Simulation summary

MACE-MPA-0 (machine-learned potential) predicts that Ru7Ga3 (C2/m) has a lowest optical phonon frequency at Γ (imaginary shown as negative) of -83.33 cm⁻¹.

PET-OMat-S (machine-learned potential) predicts that PtNiAg2Al6 (Amm2) has a lowest optical phonon frequency at Γ (imaginary shown as negative) of -81.04 cm⁻¹.

LDA predicts that MgYIr4 (F-43m) has a lowest optical phonon frequency at Γ (imaginary shown as negative) of 41.54 cm⁻¹.

PET-OMAD-S (machine-learned potential) gives HgMg2S2Te (P3m1) a lowest optical phonon frequency at Γ (imaginary shown as negative) of 14.34 cm⁻¹.